* Ca6ZrSe8 (calcium zirconium selenide) (I4/mmm), Br-on-Se substitution (Br_Se) (6-fold site), 1 of 16 replaced: DFT-r2SCAN computed maximum bandgap in the neighbourhood of the Fermi energy 2.133 eV, computed HOMO-LUMO energy gap ΔEHL 0.000 eV
* Br1 Cl3 Cs2 I2 Sn1 (Fmm2): DFT-HSE06 effective mass of electrons 0.46 m_0
* Cs4RhO4 (C2/m): DFT-PBEsol strong-absorption onset (α = 10 μm⁻¹) 1.786 eV, reflectivity at 589 nm 28.51 %, n at 589 nm 2.286, k at 589 nm 1.412, n at 193 nm 1.766, k at 193 nm 1.021
* Ta3Ru (Fm-3m), neutral Ta vacancy (next to 4 Ru and 4 Ta), 32-atom cell: HSE12s density of states within about 0.4 eV of the Fermi energy 0.646 states/eV per atom
* Ca4Pt3 (R-3m), (10-11) surface, 4.1 Å film: DFT-PBEsol computed energy band gap 0.00 eV
* Sb3 Te4 (Cmmm): DFT-r2SCAN computed energy band gap 0.00 eV
* Sn2Se3 (R-3m), sheet, 1 layer: mTASK (remark: doubtful) E_vac − EF 4.82 eV
* YLuLa6O2 (Pmma): DFT-r2SCAN E_f -1.24 eV per atom
* YScTi2O7 (C2): SevenNet-0 (machine-learned potential) E_f -3.35 eV per atom
* K2SrBe2F8 (potassium strontium beryllium fluoride) (R-3m), B-on-Be substitution (B_Be), 1 of 8 replaced: DFT-r2SCAN lattice parameter a 5.416 Å, lattice parameter c 20.67 Å, ⟨dNN⟩ (dopant site, 4-fold coordination) 1.407 Å, relative change in volume per atom 2.985 %
* hexagonal perovskite BaNiO3, vanadium-on-Ni substitution, 1 of 6 replaced: DFT-r2SCAN lattice parameter a 5.670 Å, lattice parameter c 4.784 Å, ⟨dNN⟩ (dopant site, 6-fold coordination) 1.888 Å, relative change in volume per atom 0.818 %
* Cd3 S1 Se3 Zn1 (Amm2): RS-DDH computed maximum bandgap in the neighbourhood of the Fermi energy 1.841 eV, computed HOMO-LUMO energy gap ΔEHL 1.841 eV
* SrSn2Te3 (P-3m1): DFT-PBEsol harmonic mean of the directional hole effective masses 0.166 m_0, modulus of rigidity (Hill average) 25.02 GPa, Young's modulus E in the Hill approximation 62.74 GPa, C11 73.13 GPa, C12 18.90 GPa
* S1 Se1 Sr6 Te4 (C2/m): DFT-r2SCAN harmonic mean of the directional hole effective masses 0.420 m_0, Sr6S5Se–Sr6Te5Se mixing energy (C2/m endmembers as reference) 24.46 meV per atom
* TiVWMn (F-43m): DFT-r2SCAN volume 13.7 Å^3/atom
* Au-Ag-In compound Au6AgIn2, slab model of the (100) surface, thickness ~9 Å, Cd replacing the outermost In atoms: DFT-PBEsol average nearest-neighbor distance 2.785 Å, thickness t measured between outermost atomic centres 7.479 Å, distance from a substituent to the closest unsubstituted atom of the slab 2.834 Å
* As1 Cu4 Hf4 P3 Si2 Sn2 (Fmm2): DFT-r2SCAN volume 16.3 Å^3/atom
* Zr6V5BiC2 (zirconium vanadium bismuth carbide) (R3m), pair in the middle configuration: optB88-vdW (remark: doubtful: the cells may differ in a second way, such as a distortion that only some of them made, so their differences needn't come from the stated change) density of states within about 0.4 eV of the Fermi energy 1.112 states/eV per atom
* Ba2Mg3AlGe4 (barium magnesium aluminum germanide) (P-4m2), neutral Ba self-interstitial (Ba_i), 30-atom simulation cell: DFT-r2SCAN maximum change in position of a host atom 2.698 Å
* Cl2 Cu1 Li4 N1 (Immm): DFT (LDA) E_f -1.27 eV per atom
* Mg-Ga compound Mg2Ga (P-62m), Li-on-Mg substitution (Li_Mg) (next to 6 Ga and 6 Mg), 1 of 24 replaced: DFT-r2SCAN density of states within about 0.4 eV of the Fermi energy 0.364 states/eV per atom
* chalcopyrite CuAlTe2: DSH computed maximum bandgap in the neighbourhood of the Fermi energy 2.617 eV, computed HOMO-LUMO energy gap ΔEHL 2.617 eV [lab value: band gap = 2.06 eV]
* C1 Ge1 Si2 (Fmm2), (100) facet, film thickness 3.5 Å: DFT (LDA) ionization potential 4.75 eV
* Ba3Zr2TiO9 (barium zirconium titanium oxide) (P-3m1), neutral O-site vacancy (V_O) (next to 2 Zr), 30-atom simulation cell: DFT (LDA) (remark: doubtful) total magnetic moment per cell 0.367 Bohr magnetons, maximum atom-resolved spin moment 0.048 Bohr magnetons